Calculations on the etch step (*Si)SiF3 + HF(g) + HF(g) → *SiH + HF(g) + SiF4(g) (HF breaking the last Si-Si back bond, with a second HF as the proton's relay; once the site has reacted with 2 HF) on Si(111) with a full layer of H, one on each top Si atom (1.15 nm^2 surface supercell) with rev-vdW-DF2//r2SCAN+rVV10 (remark: r2SCAN+rVV10 missed its lab check on barriers) yield an activation barrier relative to the adsorbed state of 1.70 eV, a transition-state energy relative to the separated reactants of 1.09 eV and a barrier for the reverse step, starting from an intermediate of 3.13 eV. Calculations on the reaction O-H* + TiI4 → O-TiI3* + HI (first ligand exchange) on α-cristobalite SiO2(101) at a hydroxyl coverage of 4.9 nm⁻² (one OH per silanol Si) (slab area 1.63 nm² per cell) with RPBE//r2SCAN+rVV10 (remark: r2SCAN+rVV10 missed its lab check on barriers) yield an energy barrier relative to the adsorbed reactants of 0.84 eV, a transition-state energy relative to the separated reactants of 1.29 eV, a reverse barrier from the adsorbed products of 0.98 eV and an overall energy barrier including desorption (largest rise from any state to a subsequent one) of 1.29 eV. With HSE06-D3(BJ)//r2SCAN+rVV10, we obtain for the reaction GeH2(g) + Cl* → GeH2Cl* (insertion in a surface bond) at a surface Ge atom on Cl-covered Ge(111) (1.25 nm² cell) (remark: not checked against measurements; other bonds change too; the saddle may be that of another motion) an activation barrier relative to the adsorbed state of 0.37 eV, a transition-state energy relative to the separated reactants of -0.60 eV and a barrier for the reverse reaction of 1.79 eV. With rev-vdW-DF2//r2SCAN+rVV10, we obtain for the etch step (*Ge)(*Si)(*SiCl)GeCl + HCl(g) → (*Si)(*SiCl)GeCl2 + *GeH (HCl breaking the Ge-Ge back bond) on Cl/Si0.5Ge0.5(100)-(2×1) at a coverage of one Cl on each dimer atom (at the Ge that starts bonded to Cl at 2.16, Si at 2.40, Si at 2.47 and Ge at 2.44 Å, whose 2.44 Å bond breaks, 1.22 nm² cell) (remark: r2SCAN+rVV10 missed its lab check on barriers; a lower path may exist; one random arrangement of the alloy) an activation barrier relative to the adsorbed reactants of 1.72 eV, a transition-state energy relative to the separated reactants of 1.56 eV, a reverse activation barrier of 1.03 eV and an overall forward barrier (maximum energy rise between any two states in reaction order) of 1.72 eV. Calculations on the reaction Hf(NMe2)4 → Hf(NMe2)3* + NMe2* (dissociative adsorption) on bare W(110) (1.13 nm² cell) with rev-vdW-DF2//r2SCAN+rVV10 (remark: r2SCAN+rVV10 missed its lab check on barriers) yield an activation barrier relative to the adsorbed state of 0.43 eV, a transition-state energy relative to the separated reactants of -2.99 eV and a barrier for the reverse reaction of 0.03 eV. Calculations on the ligand transfer F* + HCl → Cl* + HF, which hands Cl to a top Al atom (originally bonded to 2 O and 2 F) on fluorinated α-Al2O3(0001) with 10.2 F/nm² (1.37 nm^2 surface supercell) with RPBE//r2SCAN+rVV10 (remark: r2SCAN+rVV10 missed its lab check on barriers; no saddle was found; the starting site has a lower form) yield an activation barrier relative to the adsorbed state of 0.10 eV and an overall barrier including desorption (largest rise from any state to a later one) of 0.46 eV. With r2SCAN+rVV10, we obtain for the reaction HfCp(NMe2)3 → Hf(NMe2)3* + C5H5* (HfCp(NMe2)3 = (cyclopentadienyl)tris(dimethylamido)hafnium) on bare (0001) face of cobalt (simulation cell cross-section 0.84 nm²) (remark: this method missed its lab check on barriers; crowded by its periodic images; from a constrained structure, not a true saddle) an activation energy from the adsorbed state of 1.07 eV. Calculations on the reaction CH3* + H* → CH4(g) (recombinative desorption) at an atom of a step's edge and the lower terrace's nearest (C-CH3 and Si-H) on 4H-SiC(0001) with single-bilayer steps and hydrogen passivation everywhere but the reaction site (periodic surface cell, 2.62 nm²) with RPBE//r2SCAN+rVV10 (remark: r2SCAN+rVV10 missed its lab check on barriers; a state with two lone dangling bonds may have a lower, spin-polarized form) yield a forward reaction barrier, Ea,fwd of 3.06 eV and a reverse barrier from the adsorbed products of 1.20 eV.